DFT results

1. KZrPO5 (C2/c, #15), with the lattice vectors of AgZrPO5: RS-DDH calculated smallest direct gap 6.976 eV
2. LiSn2Cl5 (P1, #1): PBEsol lowest optical phonon at the zone centre (negative if imaginary) 28.33 cm⁻¹, mean electronic relative permittivity 4.432, long-wavelength refractive index (mean over directions) 2.105
3. ordered Si0.5Ge0.5Cl2 (Pmn2_1, #31), (100) biaxial strain, ε = +3%: PET-OMat-S+D3(BJ) (machine-learned potential) energy relative to the unstrained cell 2.358 meV/atom, mean in-plane stress, positive in tension 0.396 GPa
4. Pt3STe5 (R3, #146): SCAN+rVV10 density of states within about 0.4 eV of the Fermi level 0.341 states/eV per atom
5. SrMg2In2 (I4/mmm, #139): AM05 volume 27.9 Å³/atom
6. InAlGa2S6 (Cm, #8): HSE06 lowest optical phonon at the zone centre (negative if imaginary) 23.35 cm⁻¹
7. cubic strontium ferrate(IV): PET-OMat-S (machine-learned potential) volume 11.9 Å³/atom
8. Al4TiO8 (C2/m, #12): OFR2 (remark: doubtful: it includes the strain energy of another functional's geometry) energy of formation -3.09 eV/atom